Crystal & Functional & Result \\
\hline
CH3CH2CH2CH3 adsorbed on Co/Si-terminated CoSi2(110) & rev-vdW-DF2 & ΔZPE of adsorption -0.01 eV; total net Bader charge summed over the adsorbate atoms -0.01 e; ΔΦ upon adsorption (1 adsorbate per 1.21 nm²) -0.33 eV; wavenumber of the stiffest harmonic adsorbate mode 3004 cm-1 \\
Ir(100) with adsorbed CH$_3$CCH & rev-vdW-DF2 & ΔZPE of adsorption 0.06 eV; total net Bader charge summed over the adsorbate atoms -0.28 e; ΔΦ upon adsorption (1 adsorbate per 1.19 nm²) -0.50 eV; wavenumber of the stiffest harmonic adsorbate mode 3023 cm-1 \\
NO/RuAl(110) with mixed Al/Ru termination & rev-vdW-DF2 & ΔZPE of adsorption 0.08 eV; total net Bader charge summed over the adsorbate atoms -0.34 e; ΔΦ upon adsorption (1 adsorbate per 1.01 nm²) 0.09 eV; wavenumber of the stiffest harmonic adsorbate mode 1767 cm-1 \\
AlH(CH$_3$)Cl surface species on a NiAl(100) slab with aluminum termination & rev-vdW-DF2 & ΔZPE of adsorption 0.05 eV; total net Bader charge summed over the adsorbate atoms -1.19 e; ΔΦ upon adsorption (1 adsorbate per 1.0 nm²) 0.03 eV; wavenumber of the stiffest harmonic adsorbate mode 3019 cm-1 \\